Calculated properties

At the r2SCAN+rVV10 level, Cs$_3$Sb$_2$I$_9$ [P$\bar{3}$m1] shows an electrons per atom (filled shells, Cs 5p) of 6.0, a band centre from the valence band top (filled shells, Cs 5p) of -7.98 eV, an electrons per atom (filled shells, Sb 5s) of 1.9, a band centre from the valence band top (filled shells, Sb 5s) of -8.41 eV, an electrons per atom (filled shells, Sb 5p) of 2.5 and an electrons per atom (filled shells, I 5p) of 5.4. At the r2SCAN level, Na2ScCrS4 [P2/m] shows a field gradient Vzz (Sc) of 0.68 ×10²¹ V/m², a field gradient's asymmetry (Sc) of 0.86, a quadrupole coupling size (Sc) of 3.63 MHz, a highest NQR line (Sc) of 0.716 MHz, a field gradient Vzz (Cr) of 0.75 ×10²¹ V/m² and a field gradient's asymmetry (Cr) of 0.41.